Computed values

At the GLLB-SC level, BAl2N3 in P-3m1 shows a theoretical smallest direct gap of 6.006 eV.
At the HSE06@PBE level, AlAs3Ga2 in I-4m2, tetragonal shows a theoretical VBM–CBM gap of 1.61 eV.